When Fe5Al in C2/m is calculated with r2SCAN, the V/N is 12.0 Å^3/atom.
We ran r2SCAN on MgRhGa in P-6m2 and found that its Re ε_r at 633 nm wavelength is -0.56 and its ε_2 at 633 nm is 17.
When Zr3PdS in Cmcm is calculated with r2SCAN, the elastic modulus c44 is 47.4 GPa, the elastic modulus c55 is 53.4 GPa and the elastic modulus c66 is 61.5 GPa.
When LiRuCl6 in C2/m is calculated with r²SCAN+rVV10 shifted to the HSE06 gap, the n(0) is 2.50, the optical permittivity ε_opt is 6.26, the 589 nm refractive index is 3.21, the optical anisotropy Δn in the long-wavelength limit is 0.200, the birefringence (λ = 589 nm) is 0.633 and the threshold energy for direct absorption of 1 per micrometer is 1.62 eV.
When BaMgO2 in P4/nmm is calculated with r2SCAN, the heat of formation is -2.83 eV/atom.
When ZrTaNb4 in C2/m is calculated with r2SCAN, the unscreened plasma energy of the conduction electrons is 6.25 eV, the lowest of the three principal unscreened plasma energies is 5.25 eV, the energy of the lowest plasmon mode is 10.04 eV, the −Re(ε)/Im(ε) at a wavelength of 633 nm is 0.34, the total solar absorptance of an opaque surface is 31 % and the visible transmittance T_vis at a film thickness of 10 nm is 27 %.
We ran r2SCAN on La2Fe2Ge2C in C2/m and found that its electronic DOS at the Fermi energy is 0.13 per eV per atom.
When V5Au in Cmmm is calculated with r2SCAN, the V 3d partial density of states at the Fermi level per eV per V atom is 0.78 and the Au 5d partial density of states at the Fermi level per eV per Au atom is 0.15.